DFT results

pristine W(110) compared with an amorphous Si₃N₄ surface carrying 4.3 NH₂ and 4.3 NH groups per nm², initial uptake of tetrakis(ethylmethylamido)hafnium after the inhibitor aniline (100 Pa; a layer with a one-molecule gap in each cell wherever it stays), precursor partial pressure 10 Pa by transition-state theory on rev-vdW-DF2//r2SCAN+rVV10 (no better than guessing on published processes) (remark: this method missed its lab check on sticking probabilities; first steps on ideal surfaces, not a film's selectivity; one patch of a glass that a learned potential made; the slab has a lower form; this approach missed its lab check on selectivity; uptake on W(110) may be too high) → log10 of the uptake rate on W(110) over that on Si3N4 (150 °C) 2.2, log10 of the uptake rate on W(110) over that on Si3N4 (250 °C) 3.5, log10 of the uptake rate on W(110) over that on Si3N4 (350 °C) 4.0